Computed values

C19H14Cl2N2O (P-1) by r2SCAN+rVV10 => electron mass (at 13° from b) 4.3 m_e, electron mass (at 6° from [1−11]) 12 m_e, electron mass (at 16° from [10−1]) 26 m_e
tetragonal Zn3BeS4 (I-42m) by r2SCAN => electron mass (in the ab plane) 0.24 m_e, electron mass (along c) 0.27 m_e
Tl4UO5 (I4/m) by r2SCAN => electron mass (along c) 22 m_e
monoclinic LiB5O7(OH)2 (P21/c) by r2SCAN => electron mass (at 2° from [10−1]) 0.69 m_e, electron mass (across that direction) 0.60 m_e
rhombohedral perovskite HgTiO3 (R-3c) by r2SCAN => electron mass (in the ab plane) 0.36 m_e, electron mass (along c) 1.2 m_e
monoclinic K2CoCl4F2 (C2/m) by r2SCAN+U => electron mass (along b) 2.3 m_e, electron mass (along c) 2.5 m_e
triclinic CaNi2O4 (P-1) by r2SCAN+U => electron mass (at 3° from [110]) 0.68 m_e, electron mass (at 17° from [1−1−1]) 2.4 m_e, electron mass (at 33° from [1−11]) 26 m_e
CaFe2O4-type SrIn2O4 by r2SCAN => electron mass (along b) 0.25 m_e, electron mass (along a) 0.28 m_e, electron mass (along c) 0.30 m_e
rhombohedral TiGeO3 (R-3) by r2SCAN+U+rVV10 => electron mass (in the ab plane) 1.9 m_e, electron mass (along c) 2.4 m_e
rhombohedral Rb3Ac3NpSe8 (R-3m) by r2SCAN+rVV10 => electron mass (in the ab plane) 3.6 m_e
rhombohedral Zn2CoWO6 (R3) by r2SCAN+U => electron mass (in the ab plane) 1.3 m_e, electron mass (along c) 20 m_e
monoclinic C6H5ClN2O (P21/c) by r2SCAN+rVV10 => electron mass (along b) 7.5 m_e, electron mass (at 5° from [10−1]) 13 m_e, electron mass (at 20° from [101]) 21 m_e